Computed values

Mg<sub>4</sub>Ag<sub>15</sub>Ga intermetallic (P4/mmm) by DFT (r2SCAN) -> dip position in the reflection spectrum 460 nm, dip reflectance 54 %